crystal, theory, remark, result
gas-phase abstraction MoH2Cp2 + H → MoHCp2 + H2, PBE0-D3(BJ) on a saddle from the learned potential OrbMol-v2, not checked against measurements; DFT didn't confirm this saddle, "doublet transition-state energy without ZPE, relative to the free reactants -19.8 kJ/mol"
the gas-phase ligand exchange MoO2Br2 + Al(N(CH3)2)3 → MoO2(N(CH3)2)Br + Al(N(CH3)2)2Br, PW6B95-D3(BJ) on a saddle from the learned potential OrbMol-v2, not checked against measurements; DFT didn't confirm this saddle, "transition-state energy without ZPE or thermal corrections vs. the free reactants (singlet route, step 2 of 2) -108.5 kJ/mol"